formula	symmetry	case	method	remark	result	observed
ordered Si$_2$Se$_{0.25}$S$_{0.75}$	Cm	-	BEEF-vdW	-	electron effective mass 0.33 m_0	-
LaRhSi	P213	(001) surface, 6.3 Å film	r2SCAN+D3(BJ)+SOC	-	electron work function 3.30 eV	-
orthorhombic-I hafnium(IV) oxide(010) slab	-	5.0 Å thick layer	HSE06	-	computed direct gap E$_g$,dir 5.406 eV	bulk HfO2 (phase not stated): smallest direct gap 5.9 eV
Co$_2$Cu$_2$Al(001) slab	I4/mmm	7.1 Å thick layer	r2SCAN	doubtful	orbital magnetic moment of the most magnetic element 0.060 μB	-
BaSi2	P4332	Ge substituting for Si, 1 in 32	r2SCAN	-	substitution energy -0.19 eV	-
Zn$_3$Ga$_3$Al	R$\bar{3}$	point defect $\mathrm{Vac_{Al}}^{×}$, 28-atom host supercell	PBEsol	-	D(E) averaged from about 0.4 eV below to about 0.4 eV above E$_F$ 0.314 states/eV per atom	-
V$_6$WGe	Pm$\bar{3}$	point defect $\mathrm{Mn_{W}}$, site fraction 1/4	r2SCAN	-	D(E) averaged from about 0.4 eV below to about 0.4 eV above E$_F$ 0.859 states/eV per atom	-
BaCu$_2$Sb$_2$Se$_6$(010) slab	P$\bar{1}$	6.8 Å thick layer	HSE06	-	computed band gap 1.20 eV	-
PtNi$_3$(010) slab	C2/m	7.8 Å thick layer	MACE-MPA-0 (machine-learned potential)	-	surface formation energy 2.31 J/m2	-
BeZn4S5	I-4m2	Cu substituting for Zn (site 2 of 2), 1 in 20	HSE06	doubtful: it includes the strain energy of another functional's geometry	substitution energy 1.97 eV	-
Li2BrI	Cm	-	r2SCAN+D3(BJ)-ATM	doubtful: it includes the strain energy of another functional's geometry	heat of formation -1.72 eV per atom	-
Ru$_3$CuAl$_2$(10$\bar{1}$0) slab	P$\bar{3}$m1	10.9 Å thick layer	HSE06	-	computed band gap 0.00 eV	-